Computed values

formula, symmetry, functional, remark, result
Ba₂MnVO₆, #25, r2SCAN, -, volume per atom 12.8 A^3/atom
BaCaTi₂O₆, #25, MACE-MPA-0 (machine-learned potential), doubtful: it relaxed to a cell whose proportions differ from the given one's by over 8%, volume per atom 13.2 A^3/atom
CrSbO2F2, C2/c, r2SCAN, -, largest on-site spin moment 2.840 Bohr magnetons
Li₂HfWO₆, #83, PET-MAD-S 1.6 (machine-learned potential), -, lowest ω_opt(Γ) (< 0 if imaginary) -252.4 cm⁻¹
HfNb₂TiO₈, #35, MACE-MPA-0 (machine-learned potential), -, ΔEf -2.99 eV/atom
WSO₆, #99, PW91, without LO-TO splitting, highest-frequency Γ mode without LO–TO splitting 1213 cm⁻¹
Al₂PSb, #160, HSE06@PBE, -, computed lowest direct band-gap energy E_dir 0.979 eV
Ge₇Se₆Te, #12, r2SCAN, -, volume per atom 22.8 A^3/atom